First-principles data

According to r²SCAN, hexagonal La<sub>3</sub>Pd<sub>2</sub>PtIn<sub>3</sub> in P-62m has a mean interband ε2 from 800 to 2500 nm of 30.